Simulation summary

N1 Nb2 (space group No. 162), O interstitial (O_i), ground-state configuration, O adjacent to 6 Nb and 2 N, O2 gas as the O reservoir by r2SCAN (remark: not checked against measurements) -> heat of solution without zero-point correction -2.69 eV, ZPE-corrected solution energy -2.66 eV
intact Ga–O bond close to the SiO2/polar-face GaN interface, 0.0 Å into the GaN from interface 1, the Ga face, (0001), of GaN against SiO2, total charge 0, reaction: Ga-O + H2 → Ga-H + H-O by RPBE (remark: one path at one site in one model; an end point may not be fully relaxed; not checked against measurements) -> barrier for the forward reaction 0.16 eV, reverse energy barrier 0.95 eV, energy of reaction (final minus initial state) -0.79 eV
(101)-oriented alpha-cristobalite SiO2 with 4.9 Q3 Si-OH surface sites per nm², band of the C-C stretch of CH bonded to two C and Hf (the lower in wavenumber of 2 such; one mode per cell) at the reacting site after the step O-Hf(C5H5)(NMe2)2* → O-HfH(C5H5)(NMe2)* + MeN=CH2 (earlier: HfCp(NMe2)3 binds at O-H and loses NMe2 as HNMe2), in-plane cell area of 1.6 nm² by rev-vdW-DF2 (remark: not checked against measurements; the product may have lower forms) -> surface-normal component of the infrared intensity per cell 0.3 km/mol
reaction MoHCp(CO)3* + O* → MoH(CO)3* + cyclo[CH(O)CHCHCHCH]* on Mo(110) precovered with 11.4 O per nm², in-plane cell area 1.75 nm² by RPBE//rev-vdW-DF2 (remark: a bond is so stretched that an adsorbate may be little more than its pieces; it may split as it lands; the layer rearranges into a lower form than its reference; the layer has a lower arrangement that the search missed; the barrier may be far too high, as the path may not begin at the reactant's lowest pose; only an estimate, as no saddle converged) -> activation energy relative to the separately adsorbed reactants 3.55 eV
pair of substitutional Cl atoms on adjacent top and bottom S sites in freestanding monolayer 2H-WS2 by HSE06 (remark: such sites, shapes and spins missed their lab check) -> net spin polarization N_↑ − N_↓ in the +2 charge state 0.0 μB, net spin polarization N_↑ − N_↓ in the +1 charge state 1 μB, net spin polarization N_↑ − N_↓ in the 0 charge state 0.0 μB, net spin polarization N_↑ − N_↓ in the -1 charge state 1 μB
rhombohedral LaAlO3 (space group R-3c), Mg on Al's site next to a vacancy of O, charge +1, atom: O with 1 Al at 1.83 Å, 1 Mg at 1.90 Å and 4 La at 2.51 to 2.86 Å, 1.9 Å from the defect by HSE06 ΔSCF on r²SCAN geometries (remark: such values missed their lab check) -> O 1s binding energy shift with respect to the pristine bulk -0.08 eV
a-In-Ga-O (cation ratio In:Ga = 3:1), In atom (bonded to 5 O; to 6 O without the defect; 2.60 Å from the defect) at an O vacancy holding one H (charge +1; as H on metal; the missing O was bonded to 3 In; nearest metals In at 2.2 Å, In at 2.5 Å, In at 2.6 Å, In at 2.8 Å and Ga at 3.0 Å) by HSE06 on r²SCAN geometries (remark: such values missed their lab check, which had only other elements; a learned potential made the glass) -> ¹¹⁵In nuclear quadrupole coupling constant (C_Q) 277 MHz
cubic Y2O3 (space group Ia-3), Hf on Y's site next to interstitial H, charge 0, on the Y site with 6 O at 2.28 Å, atom: O with 1 Hf at 2.14 Å and 3 Y at 2.28 to 2.37 Å, 2.1 Å from the defect by HSE06 ΔSCF on r²SCAN geometries (remark: such values missed their lab check) -> O 1s binding energy shift with respect to the pristine bulk 0.38 eV
surface step Al(CH3)3(ads) → Al(CH3)2(ads) + CH3(ads) on Al/Ir-terminated IrAl(110) with a preadsorbed F coverage of 9.8 nm⁻², in-plane cell area 1.02 nm² by rev-vdW-DF2 (remark: this method puts whole depositions too far uphill; the surface itself rearranges; the layer rearranges into a higher form than its reference, and a lower one may exist; an adsorbed state may be short-lived; it may split as it lands; the layer has a lower arrangement that the search missed; the search may have missed a lower arrangement of the layer; may include a further rebuilding of the surface) -> reaction energy E_rxn, non-interacting separate adsorbates -0.54 eV
alpha-Al2O3, Ge-F pair (Ge_Al–F_O), charge -1, spin 1/2, about C1 symmetry, nucleus: Ge with 2 O at 1.94 to 1.95 Å, part of the defect and with the most spin by PBEsol on HSE06 geometries (remark: this charge is never the stable one) -> CQ(⁷³Ge) 129 MHz, local spin population from Voronoi analysis 0.517 electrons
net reaction Ti(C6H6)2(g) + SiH4(g) = TiSi(s) + 2C6H6(g) + 2H2(g) by rev-vdW-DF2 (remark: this method missed its lab check, putting depositions too far uphill) -> reaction energy from total electronic energies -1.64 eV, reaction free energy at 200 °C with each gas at 1 bar -2.78 eV, reaction free energy at 300 °C with each gas at 1 bar -3.01 eV, reaction free energy at 400 °C with each gas at 1 bar -3.24 eV
reaction Ru(CH2CHCHCH2)(PhEt)* → Ru(cyclo[C(CHCH3)CHCHCHCHCH])(CH2CHCHCH2)* + H* on Ru(0001) precovered with 0.6 PhEt per nm², 1.59 nm² cell, PhEt: ethylbenzene by harmonic transition-state theory on RPBE//rev-vdW-DF2 (remark: the barrier may be far too high, as the path may not begin at the reactant's lowest pose; may be too fast, as any rise to the separated fragments isn't counted) -> log10 of the probability of reaction per impinging gas molecule at 300 °C, provided the layer does not block it -11.5
Al3 Ti1 (space group No. 139), free-standing (112) slab, 0.91 nm thick,, D0_22 structure, 4 atomic layers thick by r2SCAN (remark: not checked against measurements; magnetic here, unlike the bulk, perhaps spuriously) -> formation energy per atom relative to the parent bulk crystal at 0 K 0.344 eV/atom, (E − E_bulk)/A at 0 K (A the nominal surface area) 1.61 J/m2
(2×1) Si(100) with one chlorine atom chemisorbed on each atom of the surface dimers, etch step (*Si)2(*SiCl)SiCl + HCl(g) → (*Si)(*SiCl)SiCl2 + *SiH (HCl breaking the Si-Si back bond; doped with P; P in place of a subsurface Si, two bonds from the site), simulation cell of 1.18 nm² by rev-vdW-DF2//r²SCAN+rVV10 (remark: not checked against measurements; a state is metallic, and so sensitive to the k-mesh) -> E_ads = E(surface + reactant) − E(surface) − E(reactant) -0.11 eV, net energy change from non-interacting reactants to product at the preferred site among those tested 0.08 eV
sphalerite (ZnS), Na interstitial (Na_i), Δμi = 0 for all elements, relative to the elemental phases by HSE06 (remark: a lower state may be missing; not checked against measurements) -> formation energy with the Fermi level at midgap 0.52 eV, favoured charge state with the Fermi energy at the middle of the band gap 1 e, charge-state +1 formation energy (EF at the VB maximum) -1.17 eV
amorphous In-Zn oxide (In:Zn = 2:1), O atom (bonded to 4 In; 3.71 Å from the defect) at an O vacancy holding one H (charge +1; as H on metal; the missing O was bonded to 2 In and 2 Zn; nearest metals Zn at 1.8 Å, Zn at 2.0 Å, In at 2.1 Å, In at 3.0 Å and In at 3.7 Å) by HSE06 on r²SCAN geometries (remark: such values missed their lab check; a learned potential made the glass; includes a lasting rearrangement of the glass) -> ¹⁷O NMR quadrupolar coupling parameter C_Q 3.41 MHz